First-principles data

Compound, Space group, Theory, Remark, Result
cubic TiOs2Sn, Fm-3m, PET-MAD-S 1.6 (machine-learned potential), -, longitudinal speed of sound in a polycrystal 5.363 km/s; transverse speed of sound in a polycrystal 3.145 km/s; elastic Debye temperature 415.9 K
triclinic CuGeF6, P-1, SevenNet-0 (machine-learned potential), -, lowest optical phonon at the zone centre (negative if imaginary) 79.63 cm⁻¹
Cd2Y6Ga3Si, I4mm, HSE12+SOC, -, density of states within about 0.4 eV of the Fermi level 0.398 states/eV per atom
orthorhombic Co2PtNiAlSi, I212121, hybrid DFT (HSE06), -, density of states within about 0.4 eV of the Fermi level 0.495 states/eV per atom
Pd3In, Pm-3m, DFT (PBEsol), without LO-TO splitting, highest zone-center phonon frequency 205 cm-1
tetragonal FeAu2Cu, P4/mmm, hybrid DFT (HSE06), -, formation energy -0.07 eV/atom
RhAl3, C2/c, DFT (r2SCAN), -, volume 14.5 Å³/atom
SrPbTi2O6, Pmm2, hybrid DFT (HSE06), -, volume 12.4 Å³/atom
tetragonal NbW5V2, I4/mmm, DFT (r2SCAN), -, volume 15.4 Å³/atom
orthorhombic Mg3Sc6Hf2Ti, Cmmm, hybrid DFT (HSE06), -, density of states within about 0.4 eV of the Fermi level 0.712 states/eV per atom; highest zone-centre vibration of the computed cell 250.3 cm⁻¹; energy of mixing from MgSc2Hf and MgSc2Ti in the P4/mmm structure 6.715 meV/atom
trigonal SnGe4Pb, P3m1, TPSS, doubtful: it includes the strain energy of another functional's geometry, formation energy 0.16 eV/atom
cubic TiMo2, Fd-3m, optB88-vdW, -, density of states within about 0.2 eV of the Fermi level 0.603 states/eV per atom